Simulation summary

r2SCAN+SOC gives CuLuBaS$_3$ (space group Cmcm) a valence spin splitting of 0.00 meV, a valence spin splitting coefficient α of 0.00 eV Å, a conduction spin splitting of 0.00 meV and a conduction spin splitting coefficient α of 0.00 eV Å. r2SCAN predicts that the 193Ir Mössbauer spectrum of La2IrB10 (space group Pbam) has an isomer shift against Ir metal (Ir) of 0.80 mm/s. r2SCAN predicts that Hf$_2$ON$_2$ (space group P1) has a cohesive energy with spin-orbit coupling of 7.36 eV/atom. r2SCAN predicts that Li3Ni4Ge4 (space group I-43m) has a volume of 15.8 Å³/atom. r2SCAN+rVV10 gives NaCl$_5$ (space group Cm) a hole mass (along b) of 1.2 m_e, a hole mass (at 7° from [101]) of 1.3 m_e and a hole mass (at 7° from [10−1]) of 13 m_e. r2SCAN gives RbGeSbO$_5$ (space group Pna2$_1$) an electrons per atom (filled shells, Rb 4p) of 6.0, a band centre from the valence band top (filled shells, Rb 4p) of -8.03 eV, an electrons per atom (filled shells, Ge 4s) of 0.5, a band centre from the valence band top (filled shells, Ge 4s) of -7.01 eV, an electrons per atom (filled shells, Ge 4p) of 1.0 and a band centre from the valence band top (filled shells, Ge 4p) of -3.73 eV. r2SCAN predicts that Cu$_2$SrLi$_2$P$_2$ (space group R$\bar{3}$m) has a volume of 16.3 Å³/atom. HSE06 predicts that GaCdCuS$_3$ (space group Cm) has a calculated least direct gap of 1.42 eV and a calculated band gap with spin-orbit coupling of 1.41 eV. r2SCAN gives TiZn$_2$O$_4$ (space group Imma) a mean Bader basin volume (Zn) of 9.7 Å³, a mean Bader basin volume (Ti) of 6.8 Å³ and a mean Bader basin volume (O) of 12.3 Å³. r2SCAN gives SnMnZnSe$_4$ (space group Imma) a states at the Fermi level per eV per atom of its element (Zn 3d) of 0.004, a states at the Fermi level per eV per atom of its element (Mn 3d) of 0.15, a states at the Fermi level per eV per atom of its element (Sn 5s) of 0.15, a states at the Fermi level per eV per atom of its element (Sn 5p) of 0.012 and a states at the Fermi level per eV per atom of its element (Se 4p) of 0.16. r2SCAN+rVV10 gives TlCs$_2$AsCl$_6$ (space group P2$_1$/c) a mean Bader charge (Cs) of 0.89 e, a mean Bader charge (Tl) of 0.75 e, a mean Bader charge (As) of 1.34 e and a mean Bader charge (Cl) of -0.65 e. r2SCAN gives Ir$_2$Zr$_3$Si$_3$ (space group Cmcm) a unscreened plasma energy of free electrons of 3.21 eV, a least unscreened plasma energy over polarisations of 3.13 eV, a lowest plasmon of 19.87 eV, a sunlight absorbed by an opaque piece of 50 %, a daylight through a 10 nm film of 25 % and a width of hyperbolic range of 0.00 eV. r2SCAN gives Mo$_2$W$_3$Ta$_2$ (space group C2/m) a unscreened plasma energy of free electrons of 6.71 eV, a least unscreened plasma energy over polarisations of 6.65 eV, a lowest plasmon of 10.50 eV, a plasmonic quality −ε1/ε2 at 633 nm of 0.06, a sunlight absorbed by an opaque piece of 36 % and a daylight through a 10 nm film of 19 %. r2SCAN+U gives CoAcSrO$_4$ (space group Ama2) a nearest neighbours (Co–O) of 1.93 Å, a nearest neighbours (Ac–O) of 2.51 Å and a nearest neighbours (Sr–O) of 2.52 Å. r2SCAN predicts that NiCuAs6 (space group C2/m) has a formation energy of -0.07 eV/atom. r2SCAN shifted to the HSE06 gap predicts that BaRhPuO6 (space group P-31c) has a refractive index at long wavelengths of 2.50, an electronic permittivity of 6.24, a refractive index at 589 nm of 2.58, a birefringence at long wavelengths of 0.494, a birefringence at 589 nm of 0.423 and an onset of direct absorption at 1 per μm of 1.86 eV. r2SCAN gives AuAgSe$_2$ (space group P2$_1$/c) a field gradient Vzz (Ag) of -16.4 ×10²¹ V/m², a field gradient's asymmetry (Ag) of 0.49, a field gradient Vzz (Se) of -22.2 ×10²¹ V/m² and a field gradient's asymmetry (Se) of 0.69. r2SCAN+rVV10 predicts that BiTl$_3$Te (space group P2$_1$/m) has a resistivity times mean free path along worst axis of 372 ×10⁻¹⁶ Ω m². r2SCAN predicts that ZnAuRhMg (space group F$\bar{4}$3m) has a states at the Fermi level of 0.54 per eV per atom. r2SCAN gives Ga$_9$KFr$_2$ (space group I$\bar{4}$m2) a mean electron effective mass of 0.19 m_e. r2SCAN predicts that Al$_5$Cu$_2$ (space group C2/c) has a formation energy of -0.06 eV/atom. r2SCAN predicts that Ga$_6$AgMg$_5$ (space group Immm) has a colour CIELAB (L*) of 89, a colour CIELAB (a*) of -3, a colour CIELAB (b*) of -2 and a colour CIELAB (C*) of 4. HSE06 predicts that AlBe$_2$LiTe$_4$ (space group I$\bar{4}$2m) has a calculated band gap of 2.83 eV. r2SCAN gives AgYGe$_2$ (space group P4/mmm) a colour CIELAB (L*) of 85, a colour CIELAB (a*) of 0.00, a colour CIELAB (b*) of 5 and a colour CIELAB (C*) of 5. r2SCAN gives TaPaIn$_2$O$_8$ (space group Cmmm) a field gradient Vzz (Ta) of 14.9 ×10²¹ V/m², a field gradient's asymmetry (Ta) of 0.55, a quadrupole coupling size (Ta) of 1143 MHz and a highest NQR line (Ta) of 237 MHz. r2SCAN+rVV10 shifted to the HSE06 gap gives MgCaK$_2$P$_2$ (space group Ibam) a refractive index at long wavelengths of 2.37, an electronic permittivity of 5.61, a refractive index at 589 nm of 2.63, a birefringence at long wavelengths of 0.072, a birefringence at 589 nm of 0.105 and an onset of direct absorption at 1 per μm of 2.64 eV. r2SCAN gives Y$_4$PNS$_2$ (space group P2/m) an elastic constant (C44) of 85.4 GPa, an elastic constant (C55) of 82.1 GPa, an elastic constant (C66) of 75.7 GPa, an elastic constant (C15) of -20.3 GPa, an elastic constant (C25) of 22.1 GPa and an elastic constant (C35) of 0.3 GPa. r2SCAN predicts that ZrCrKS$_4$ (space group Pm) has a bulk modulus of 37 GPa. r2SCAN predicts that ZnAu$_9$Ag$_2$ (space group P4/mmm) has a wavelength (dip in reflectance) of 450 nm and a reflectance (dip in reflectance) of 42 %. r2SCAN+rVV10 gives Y$_8$Ge$_3$PTe$_4$ (space group R$\bar{3}$m) a bulk modulus of 70 GPa. r2SCAN predicts that Be$_9$Nb$_2$Hf (space group R$\bar{3}$m) has a wavelength (dip in reflectance) of 480 nm and a reflectance (dip in reflectance) of 48 %. r2SCAN+rVV10 gives SrS$_2$ (space group C2/c) an elastic constant (C11) of 93.1 GPa, an elastic constant (C12) of 31.6 GPa, an elastic constant (C13) of 27.1 GPa, an elastic constant (C22) of 66.4 GPa, an elastic constant (C23) of 37.4 GPa and an elastic constant (C33) of 70.2 GPa.